Simulation summary

zinc-blende boron phosphide in F-43m, B-site W by DD-RSH-CAM => zero phonon line (electron capture at charge +1) 1.11 eV, relaxation energy (electron capture at charge +1) 0.12 eV, mean phonon energy (electron capture at charge +1) 66 meV, lower bound on the Huang Rhys factor (electron capture at charge +1) 1.9, classical barrier to nonradiative capture (electron capture at charge +1) 1.97 eV, emission peak if radiative (electron capture at charge +1) 0.99 eV
monoclinic (P21/c) HfO2 with Y on 3.12% of the cation sites, Sc on 3.12% of the cation sites and compensating vacancies on 1.56% of the O sites, stress-free, one quasi-random Hf30YScO63 cell by r2SCAN+rVV10 (remark: not checked against measurements) => mean optical permittivity 4.53
asymmetric 90° grain boundary (1 0 0)/(0 1 0) in δ-Ni2Si by r2SCAN + Landauer transport (remark: this method missed its lab check on pure metals' clean boundaries; a form of nearly equal energy has another resistance; may not be converged) => specific resistance 2.31 fΩ m², mean electron reflection probability (incident from the (1 0 0) grain) 61.2 %, mean electron reflection probability (incident from the (0 1 0) grain) 59.6 %, Landauer conductance per area 0.2609 ×10¹⁵ S/m²
gaseous MoO2S, name: dioxosulfidomolybdenum by binary-encounter-Bethe (BEB) theory on Hartree-Fock orbitals with an ωB97M-V threshold (remark: not checked against measurements; Hartree-Fock's electronic state may differ from DFT's) => total electron-impact ionization cross section at 70 eV 9.99 Å², total electron-impact ionization cross section at 100 eV 9.89 Å², total electron-impact ionization cross section at 200 eV 8.10 Å², total electron-impact ionization cross section at 500 eV 4.90 Å², total electron-impact ionization cross section at 1000 eV 3.01 Å²
a-InGaO (In:Ga = 2:1), 9 non-hydroxyl O atoms (those within 4 Å of the defect) at interstitial H (charge -1; as a hydroxyl; nearest metals Ga at 2.4 Å, In at 2.7 Å, In at 2.8 Å, In at 2.8 Å and In at 3.2 Å) by r2SCAN (remark: not checked against measurements; a learned potential made the glass; it may ionize in a larger cell; metals trap two of the electrons, and in HSE06 such forms are almost never as stable as charge +1; without the cell's charged background, about 0.2 eV higher per unit of positive charge) => mean initial-state O 1s binding-energy shift (relative to the same atoms without the defect) 0.08 eV
the reaction Al(CH2CHCH2)I2* → AlI2* + CH2CHCH2* on Al/Rh-terminated RhAl(110) by harmonic transition-state theory on optB88-vdW//rev-vdW-DF2 (remark: the same calculation in rev-vdW-DF2 missed its lab check on barriers) => log10 of the forward rate constant in s⁻¹ (200 °C) 1.7, log10 of the forward rate constant in s⁻¹ (300 °C) 3.8, log10 of the forward rate constant in s⁻¹ (400 °C) 5.2, log10 of the reaction probability per collision from the gas (300 °C) 0.0
Cu2La in P6/mmm by r2SCAN + Boltzmann transport (remark: this method missed its lab check) => phonon-limited resistivity at 295 K (along a) 16.4 μΩ cm, phonon-limited resistivity at 295 K (along c) 27.7 μΩ cm, phonon-limited resistivity at 295 K (averaged over directions) 19.0 μΩ cm
loss of one H atom from adsorbed SiHCl2 to the Cu(111) surface, leaving SiCl2* and H* by RPBE//rev-vdW-DF2 (remark: not checked against measurements) => reaction energy (each species adsorbed separately) -0.05 eV
gaseous V(SH)3, name: tris(sulfanyl)vanadium by PBE0-D3(BJ)//ωB97X-D3(BJ) (remark: not checked against measurements) => vertical ionization energy 8.66 eV, adiabatic ionization energy 8.26 eV, vertical electron affinity 1.95 eV, adiabatic electron affinity 2.40 eV, anion vertical detachment energy 2.79 eV
a free-standing (101) film of 5 cation layers cut from tetragonal (P42/nmc) Hf0.5Zr0.5O2, indexed on a 3.6 × 3.6 × 5.2 Å cell, Hf and Zr in alternate planes, with 3 H2O taken up on each face per 45 Å² cell by r2SCAN+rVV10 (remark: the same calculation in HSE06 missed its lab check; it may have no barrier to the lower form; sensitive to the arrangement of H; only metastable; the k-mesh can miss a band edge) => ionisation energy (from the bulk band edge, face with the higher vacuum level) 6.51 eV, ionisation energy (from the bulk band edge, face with the lower vacuum level) 6.22 eV
an isolated pair of neutral Cr and Ni atoms, lowest electronic state found, head-on collision, by centre-of-mass energy by scalar-relativistic ωB97M-V (remark: not checked against measurements) => distance of closest approach (at 1 eV) 1.750 Å, distance of closest approach (at 3 eV) 1.584 Å, distance of closest approach (at 10 eV) 1.363 Å, distance of closest approach (at 30 eV) 1.148 Å, distance of closest approach (at 100 eV) 0.916 Å, distance of closest approach (at 300 eV) 0.708 Å
Br in place of one Sc atom 4.9 Å below the Al/Sc-terminated Al3Sc(111) surface, Br relaxes off the site by BEEF-vdW on rescaled rev-vdW-DF2 geometries (remark: the same calculation in rev-vdW-DF2 missed its lab check on pure metals) => substitution energy (Br taken from gaseous HBr minus ½ H2, Sc returned to solid Sc) 4.83 eV
4H-silicon carbide in P63mc, C-site P, 4H, C(k) site, q = +1 by r2SCAN + T-matrix (remark: not checked against measurements; the defect's scattering is probably a little low; a weak resonance can come from the cell's size) => resonant phonon-scattering frequency 7.4 THz
gaseous Al(C4H10O)Cl3 (C4H10O has SMILES CCOCC), from the crystal with space group P21/c, 4 formula units per primitive cell by rev-vdW-DF2 => dipole moment 7.20 D, lowest harmonic wavenumber 32 cm-1, mean Al-Cl bond length 2.123 Å, mean Al-O bond length 1.897 Å
loss of one H atom from adsorbed SiHCl2 to the Rh(211) surface, leaving SiCl2* and H* by optB88-vdW//rev-vdW-DF2 (remark: the same calculation in rev-vdW-DF2 missed its lab check; the saddle is mainly another motion than the bond's breaking) => activation barrier from the adsorbed reactant 0.31 eV
amorphous In-Ga-Zn oxide (In:Ga:Zn = 2:1:1), In atom (neighbours O at 2.06, 2.07, 2.08, 2.13 and 2.50 Å; nearest metal Ga at 3.11 Å; 2.34 Å from the defect) at an O vacancy (charge +1; the missing O was bonded to 3 In and 1 Zn; nearest metals In at 2.0 Å, Zn at 2.1 Å, In at 2.3 Å, In at 2.3 Å and In at 3.7 Å) by HSE06 on r2SCAN geometries (remark: a learned potential made the glass; it may ionize in a larger cell; this form is never the stable one in HSE06) => net s spin on the atom (in its PAW sphere) 0.011 electrons, net p spin on the atom (in its PAW sphere) 0.007 electrons, net d spin on the atom (in its PAW sphere) 0.003 electrons
Pd/1H-WSe2 free-standing monolayer with two adjacent top-face Se monovacancies (one Pd atom), transition state for permeation through the layer by r2SCAN+rVV10 => deformation energy of the sheet 4.37 eV
amorphous Si3N4 film surface with NH2 and NH site densities of 4.3 and 4.3 nm⁻², respectively, reaction NH2* + CF3COOH → O2CCF3* + NH3, at a gas pressure of 10 Pa, in a 1.16 nm² simulation cell by transition-state theory on r2SCAN+rVV10 (remark: not checked against measurements; its edge-sharing tetrahedra may be unusually reactive; one patch of a glass that a learned potential made; the slab has a lower form) => Arrhenius activation energy of desorption of the gaseous product (250 °C) 0.39 eV, log10 of the prefactor of desorption of the gaseous product in s⁻¹ (250 °C) 15.0, log10 of the rate constant of desorption of the gaseous product in s⁻¹ (250 °C) 11.2
extra Sr atom in fluorosilicate glass (SiOF) with 7% F, charge q = +2, EF − E_VBM = Eg/2, mean of the per-cell minimum-energy sites by r2SCAN (remark: not checked against measurements; the glass is a bond-switching model) => solution energy (against bulk Sr) -2.39 eV, solution energy (against a free Sr atom) -4.22 eV
wurtzite Zn0.67Mg0.33O:Al with 12.5% cation-site substitution and 6.25% of cation sites vacant for charge compensation, relaxed lattice parameters and positions (zero stress), one Zn23Mg16Al6O48 SQS, no configurational averaging by r2SCAN (remark: not checked against measurements) => lattice constant a 3.230 Å, lattice constant c 5.104 Å
hydrogen interstitial (H_i) in amorphous In-Zn oxide with In:Zn = 2:1, charge -1, with H bonded to In at 1.73 Å, Zn at 1.82 Å, In at 2.11 Å, and 2.25 Å from the nearest O by r2SCAN (remark: a learned potential made the glass; this method's wavenumbers just missed their lab check) => highest harmonic wavenumber of H 1832 cm-1, Bader charge of H -0.40 e
the gas-phase reaction Al(CH3CH(CH3)O)(CH3)2 + Si(OOH)(OSiH3)3 → Al(OOSi(OSiH3)3)(CH3CH(CH3)O)(CH3) + CH4, second reactant: a molecular model of a hydroperoxide; surface modeled: silica by transition-state theory with Eckart tunneling on PW6B95-D3(BJ)//ωB97X-D3(BJ) (remark: not checked against measurements; another of the model's groups binds in the highest saddle, which may lie too low; overstated, as the saddle lies below the reactants) => log10 of the rate constant in cm³ molecule⁻¹ s⁻¹ (100 °C, high-pressure limit) -15.1, log10 of the rate constant in cm³ molecule⁻¹ s⁻¹ (200 °C, high-pressure limit) -16.0, log10 of the rate constant in cm³ molecule⁻¹ s⁻¹ (300 °C, high-pressure limit) -16.5, log10 of the rate constant in cm³ molecule⁻¹ s⁻¹ (400 °C, high-pressure limit) -16.8
RhNiP in P4/nmm, crystal structure from r2SCAN by r2SCAN+SOC + Boltzmann transport with a constant relaxation time (remark: the same calculation in r2SCAN missed its lab check on Hall coefficients for a constant mean free path; a component's sign depends on the scattering that is assumed) => ordinary weak-field Hall coefficient at 295 K (negative if electron-like) (field along a) -2.23 ×10⁻¹⁰ m³/C, ordinary weak-field Hall coefficient at 295 K (negative if electron-like) (field along c) 4.64 ×10⁻¹⁰ m³/C, ordinary weak-field Hall coefficient at 295 K (negative if electron-like) (averaged over directions) 0.062 ×10⁻¹⁰ m³/C
amorphous Si40C44H60 (SiC:H, [H] = 42 at.%), reaction Si-H + NH3 → Si-NH2 + H2 of one molecule with one Si-H bond, cleavage of one typical 1.49 Å bond between the attacked Si (bonded to 2 H, 2 C) and H (bonded to 1 Si) by r2SCAN+rVV10 (remark: this method missed its lab check on reaction energies; the glass is a bond-switching model) => reaction energy (from the free gas and the empty glass, with the by-product removed to the gas, negative if favourable) -0.04 eV